RbKAgP (space group No. 11), neutral Va$_{\mathrm{P}}$ defect, cell size N$_{atoms}$ = 32; r²SCAN (remark: doubtful: the moment doesn't fit the electron count, so bands are partly filled on this k-mesh); total magnetic moment per cell 0.585 Bohr magnetons; highest spin magnetic moment among all atomic sites 0.023 Bohr magnetons
ilmenite-type zinc metasilicate, Pt$_{\mathrm{Zn}}$ defect, 12.5% Pt substitution; MVS; total magnetic moment per cell 2.018 Bohr magnetons; highest spin magnetic moment among all atomic sites 1.527 Bohr magnetons
hexagonal YGaO3 (space group P63cm), Fe substituting for Ga, 1 in 6; GGA-PBEsol; total magnetic moment per cell 5 Bohr magnetons; highest spin magnetic moment among all atomic sites 3.748 Bohr magnetons
CsZnAs (space group P63/mmc), neutral Zn-on-As antisite, 24-atom cell; BEEF-vdW (remark: doubtful: the moment doesn't fit the electron count, so bands are partly filled on this k-mesh); total magnetic moment per cell 1.101 Bohr magnetons; highest spin magnetic moment among all atomic sites 0.080 Bohr magnetons
Cs$_2$ZnPo$_2$ (space group No. 15), Ga$_{\mathrm{Zn}}$ defect, substitution level 1/6; optB88-vdW (remark: doubtful: the moment doesn't fit the electron count, so bands are partly filled on this k-mesh); total magnetic moment per cell 0.803 Bohr magnetons; highest spin magnetic moment among all atomic sites 0.142 Bohr magnetons
Li2O (space group Fm-3m), Sc substituting for Li, 1 in 32; PBEsol+SOC; total magnetic moment per cell 1.998 Bohr magnetons; highest spin magnetic moment among all atomic sites 0.584 Bohr magnetons; largest orbital moment magnitude on any atom 0.002 Bohr magnetons
lanthanum vanadate (space group No. 88), Cl$_{\mathrm{O}}$ defect, 12.5% Cl substitution; revTPSS; total magnetic moment per cell 1 Bohr magnetons; highest spin magnetic moment among all atomic sites 0.892 Bohr magnetons
ZnTe (space group F-43m), Pt substituting for Zn, 1 in 16; r²SCAN (remark: doubtful); total magnetic moment per cell 0.250 Bohr magnetons; highest spin magnetic moment among all atomic sites 0.079 Bohr magnetons
germanium nitride (space group No. 159), Mn$_{\mathrm{Ge}}$ defect (site 2 of 2), substitution level 1/12; r2SCAN+rVV10; total magnetic moment per cell 3 Bohr magnetons; highest spin magnetic moment among all atomic sites 2.493 Bohr magnetons
Rb2NiF4 (space group I4/mmm), neutral Rb vacancy, 28-atom cell; AM05 (remark: doubtful); total magnetic moment per cell 0.052 Bohr magnetons; highest spin magnetic moment among all atomic sites 1.605 Bohr magnetons
AgCu$_4$F$_8$ (space group No. 12), neutral Va$_{\mathrm{Cu}}$ defect (site 2 of 2), cell size N$_{atoms}$ = 26; GGA-PBEsol; total magnetic moment per cell 5.883 Bohr magnetons; highest spin magnetic moment among all atomic sites 0.672 Bohr magnetons
wolframite-type zinc molybdate, As$_{\mathrm{Zn}}$ defect, substitution level 1/4; r²SCAN; total magnetic moment per cell 1 Bohr magnetons
low-pressure magnesium boron nitride, Ru$_{\mathrm{Mg}}$ defect (4-fold site), substitution level 1/18; r2SCAN+rVV10; total magnetic moment per cell 4 Bohr magnetons; highest spin magnetic moment among all atomic sites 2.343 Bohr magnetons
Cd3HgZn2Te6 (space group P3m1), As substituting for Te (site 6 of 6), 4.17% As; SCAN+rVV10 (remark: doubtful: the moment doesn't fit the electron count, so bands are partly filled on this k-mesh); total magnetic moment per cell 0.557 Bohr magnetons; highest spin magnetic moment among all atomic sites 0.063 Bohr magnetons
NaHgBiF$_6$ (space group No. 143), neutral Va$_{\mathrm{F}}$ defect (next to 1 Bi, 8 F, 2 Hg and 1 Na), cell size N$_{atoms}$ = 27; TASK; total magnetic moment per cell 0.998 Bohr magnetons; highest spin magnetic moment among all atomic sites 0.532 Bohr magnetons
Mg2Al2S2Se3, neutral Al-on-Mg antisite in a sheet, 36-atom cell; r²SCAN (remark: doubtful); total magnetic moment per cell 0.333 Bohr magnetons; highest spin magnetic moment among all atomic sites 0.013 Bohr magnetons
gallium niobate (space group No. 82), Hf$_{\mathrm{Nb}}$ defect, substitution level 1/4; GGA-PBEsol; total magnetic moment per cell 1 Bohr magnetons; highest spin magnetic moment among all atomic sites 0.165 Bohr magnetons
CaSi$_2$O$_5$ (space group No. 2), Bi$_{\mathrm{Si}}$ defect (site 2 of 5), substitution level 1/8; optB86b-vdW; total magnetic moment per cell 1 Bohr magnetons; highest spin magnetic moment among all atomic sites 0.166 Bohr magnetons
rhombohedral molybdenum disulfide, Rh$_{\mathrm{Mo}}$ defect, 14.3% Rh substitution; rVV10; total magnetic moment per cell 0.993 Bohr magnetons; highest spin magnetic moment among all atomic sites 0.263 Bohr magnetons
In$_2$GaAl$_3$Sb$_6$ (space group No. 156), neutral Va$_{\mathrm{In}}$ defect (site 2 of 2), cell size N$_{atoms}$ = 36; r²SCAN (remark: doubtful: the moment doesn't fit the electron count, so bands are partly filled on this k-mesh); total magnetic moment per cell 0.771 Bohr magnetons; highest spin magnetic moment among all atomic sites 0.150 Bohr magnetons
GaAl7N8 (space group Amm2), neutral Al vacancy (site 3 of 5), 48-atom cell; TASK (remark: doubtful); total magnetic moment per cell 1.002 Bohr magnetons
Zn$_2$SnSiAs$_4$ (space group No. 121), neutral Si$_{\mathrm{i}}$ defect, cell size N$_{atoms}$ = 32; CAM-B3LYP (remark: doubtful); total magnetic moment per cell 0.000 Bohr magnetons
Al$_5$P$_2$Sb$_3$ (space group No. 119), O$_{\mathrm{P}}$ defect, substitution level 1/10; GGA-PBEsol; total magnetic moment per cell 0.928 Bohr magnetons
2H delafossite YCuO$_2$, W$_{\mathrm{Cu}}$ defect, substitution level 1/8; HSE; total magnetic moment per cell 1 Bohr magnetons; highest spin magnetic moment among all atomic sites 0.841 Bohr magnetons